Computed values

the reaction MoO2Br2* + Al* → MoO2Br* + AlBr* on Mo(110) precovered with 14.3 Al per nm², 1.12 nm² cell by harmonic transition-state theory on RPBE//rev-vdW-DF2 (remark: an adsorbed state may be short-lived; it may split as it lands; may be too fast, as any rise to the separated fragments isn't counted) -> log10 k_fwd (s⁻¹ per site, unit coverages) at 200 °C 8.3, log10 k_fwd (s⁻¹ per site, unit coverages) at 300 °C 9.1, log10 k_fwd (s⁻¹ per site, unit coverages) at 400 °C 9.6
reaction Ru(PhEt)(chd)* → Ru(cyclo[CH2CHCHCHCHCH])(PhEt)* + H* on Ru(10-15) precovered with 11.8 H per nm², 1.69 nm² cell, PhEt: ethylbenzene, chd: 1,3-cyclohexadiene by harmonic transition-state theory on rev-vdW-DF2 (remark: this method missed its lab check on clean surfaces' barriers; an adsorbate's ring lies on the surface, and has nearly left its metal; the barrier may be too low, as DFT didn't follow the whole path; may be too fast, as any rise to the separated fragments isn't counted) -> log10 of the forward rate constant in s⁻¹ at 200 °C 9.6, log10 of the forward rate constant in s⁻¹ at 300 °C 10.1, log10 of the forward rate constant in s⁻¹ at 400 °C 10.5
the reaction OCHCH2CO* → OCCH2CO* + H* on Ir(100) by harmonic transition-state theory on optB88-vdW//rev-vdW-DF2 (remark: the same calculation in rev-vdW-DF2 missed its lab check on barriers) -> log10 of the forward rate constant in s⁻¹ at 200 °C 10.1, log10 of the forward rate constant in s⁻¹ at 300 °C 10.7, log10 of the forward rate constant in s⁻¹ at 400 °C 11.1, log10 of the reverse rate coefficient in s⁻¹ per surface site at 300 °C, for unit coverages of the reacting species 5.2
the reaction RhCl(PF3)2* → RhCl(PF3)* + PF3* on Rh(211) precovered with 7.3 CO per nm², 1.78 nm² cell by harmonic transition-state theory on rev-vdW-DF2 (remark: this method missed its lab check on clean surfaces' barriers; it may split as it lands; may be too fast, as any rise to the separated fragments isn't counted) -> log10 of the forward rate constant in s⁻¹ at 200 °C 11.5, log10 of the forward rate constant in s⁻¹ at 300 °C 11.7, log10 of the forward rate constant in s⁻¹ at 400 °C 11.8
decomposition of adsorbed MoO2Br2 to adsorbed MoO2Br and adsorbed Br on silicon-terminated tetragonal MoSi2(112) with 6.5 preadsorbed bromine atoms per square nanometer, simulation cell of 1.24 nm² in the surface plane by harmonic transition-state theory on r²SCAN+rVV10//rev-vdW-DF2 (remark: the same calculation in rev-vdW-DF2 missed its lab check on clean surfaces' barriers; the surface itself rearranges; it may split as it lands; the layer has a lower arrangement that the search missed; no saddle, and the path may rise further; may be too fast, as any rise to the separated fragments isn't counted) -> log10 of the forward rate constant in s⁻¹ at 200 °C 3.5, log10 of the forward rate constant in s⁻¹ at 300 °C 5.1, log10 of the forward rate constant in s⁻¹ at 400 °C 6.2
the reaction cyclo[C(CCH3)CHCHCHCH]* → cyclo[C(CCH2)CHCHCHCH]* + H* on Co/Si-terminated CoSi2(110) by harmonic transition-state theory on RPBE//rev-vdW-DF2 (remark: the surface itself rearranges) -> log10 of the forward rate constant in s⁻¹ at 200 °C 2.9, log10 of the forward rate constant in s⁻¹ at 300 °C 4.6, log10 of the forward rate constant in s⁻¹ at 400 °C 5.7
reaction cyclo[CH2CHCHCHCHCH]* → C6H6* + H* on Al/Ru-terminated RuAl(110) by harmonic transition-state theory on optB88-vdW//rev-vdW-DF2 (remark: the same calculation in rev-vdW-DF2 missed its lab check on barriers) -> log10 of the forward rate constant in s⁻¹ at 200 °C 7.7, log10 of the forward rate constant in s⁻¹ at 300 °C 8.7, log10 of the forward rate constant in s⁻¹ at 400 °C 9.4, log10 of the reverse rate coefficient in s⁻¹ per surface site at 300 °C, for unit coverages of the reacting species 4.2
dissociation of adsorbed Al(C2H5)Cl2 into adsorbed AlCl2 and C2H5 on the Al-terminated Ni2Al3(10-11) surface by harmonic transition-state theory on optB88-vdW//rev-vdW-DF2 (remark: the same calculation in rev-vdW-DF2 missed its lab check on barriers) -> log10 of the forward rate constant in s⁻¹ at 200 °C 3.0, log10 of the forward rate constant in s⁻¹ at 300 °C 4.6, log10 of the forward rate constant in s⁻¹ at 400 °C 5.8, log10 of the reverse rate coefficient in s⁻¹ per surface site at 300 °C, for unit coverages of the reacting species 6.2, log10 of the reactive sticking probability at 300 °C 0.0
F loss from WOF3* to give WOF2* and F* on the Si-terminated (112) facet of tetragonal-phase WSi2 already carrying 12.9 O adatoms per nm², simulation cell of 1.24 nm² in the surface plane by harmonic transition-state theory on optB88-vdW//rev-vdW-DF2 (remark: the same calculation in rev-vdW-DF2 missed its lab check on clean surfaces' barriers; the surface itself rearranges; the layer rearranges into a higher form than its reference, and a lower one may exist; may include a further rebuilding of the surface; may be too fast, as any rise to the separated fragments isn't counted; a reactant or product has no intact minimum; further bonds break past the saddle) -> log10 of the forward rate constant in s⁻¹ at 200 °C 12.4, log10 of the forward rate constant in s⁻¹ at 300 °C 12.5, log10 of the forward rate constant in s⁻¹ at 400 °C 12.5
the reaction CH2C* → CH2* + C* on Al-terminated NiAl(100) by harmonic transition-state theory on RPBE//rev-vdW-DF2 -> log10 of the forward rate constant in s⁻¹ at 200 °C -2.0, log10 of the forward rate constant in s⁻¹ at 300 °C 0.6, log10 of the forward rate constant in s⁻¹ at 400 °C 2.5, log10 of the reverse rate coefficient in s⁻¹ per surface site at 300 °C, for unit coverages of the reacting species -7.0
H2O* + Cl* → HCl* + OH* on Al-terminated D0₂₃-ZrAl3(110) by harmonic transition-state theory on rev-vdW-DF2 (remark: this method missed its lab check on barriers) -> log10 k_fwd (s⁻¹ per site, unit coverages) at 200 °C 5.7, log10 k_fwd (s⁻¹ per site, unit coverages) at 300 °C 6.8, log10 k_fwd (s⁻¹ per site, unit coverages) at 400 °C 7.6, log10 of the reverse rate coefficient in s⁻¹ per surface site at 300 °C, for unit coverages of the reacting species 9.6